Computed values

Ti$_2$Mo$_2$Se$_5$Te$_3$ (No. 156) (ε$_{biax}$ = +3% in the (0001) plane) was studied in DFT-HSE06, where its calculated band gap equals 0.0 eV.

Sn$_3$WSSe$_7$ (No. 6) was studied in DFT-HSE06, where its calculated band gap equals 0.0 eV.